* Al3BP4 [P-43m]: LDA (remark: without LO-TO splitting) highest zone-center phonon frequency 590 cm-1
* PbSe [Cmcm]: r2SCAN+rVV10 (remark: without LO-TO splitting) highest zone-center phonon frequency 143 cm-1
* TiSiC2 [R3m], uniaxial [0001] strain of -0.8%: PET-OMAD-S (machine-learned potential) (remark: without LO-TO splitting) highest zone-center phonon frequency 750 cm-1
* Zr4CAs4 [I4/mmm], -3.6% biaxial strain parallel to (001): PET-OMat-S (machine-learned potential) (remark: without LO-TO splitting) highest zone-center phonon frequency 382 cm-1
* InAl5P6 [Cm]: GFN1-xTB (tight binding) (remark: without LO-TO splitting) highest zone-center phonon frequency 393 cm-1
* HfPtS4 [P2/m], -3.6% biaxial (100) strain at constant perpendicular cell length: SevenNet-0+D3(BJ) (machine-learned potential) (remark: without LO-TO splitting) highest zone-center phonon frequency 369 cm-1
* KSrCO3F [P-6m2], uniaxial [0001] strain of +3%: r2SCAN (remark: without LO-TO splitting) highest zone-center phonon frequency 1442 cm-1
* Ti3CN2 [P-3m1], +0.5% biaxial strain parallel to (0001): CHGNet 0.3.0 (machine-learned potential) (remark: without LO-TO splitting) highest zone-center phonon frequency 566 cm-1